| Compound | Space group | System | Method | ρ × λ parallel to the c axis [10⁻¹⁶ Ω m²] | Strain energy [meV per atom] | Uniaxial tensile stress (negative in compression) [GPa] |
|---|---|---|---|---|---|---|
| Co2LaB2 | I4/mmm | +2% [001] uniaxial strain | GGA-PBEsol | 11.18 | 2.529 | 3.149 |